Simulation summary

formula & space group & case & theory & result \\
\hline
Zr2Mn2GaGeC2 & P-6m2 & 1 + 1 superlattice & PBEsol+DMFT & theoretical band gap 0.0 eV \\
K₂Na₂PoTe & P4/nmm, no. 129 & 2 + 2 superlattice & sX-LDA & energy at which optical absorption first reaches 10 per micrometre 3.021 eV; reflectance at 589 nm 17.85 %; n at 589 nm 2.444; 589 nm extinction coefficient 0.195; n at 193 nm 1.028; 193 nm extinction coefficient 1.523 \\
AuCuFePt & I4̄m2, no. 119 & - & PBEsol & V/N 14 Å3/atom \\
LaCoInGaBi & Pmm2 & 2 + 2 superlattice & PET-OMat-S (machine-learned potential) & E_form -0.4 eV per atom \\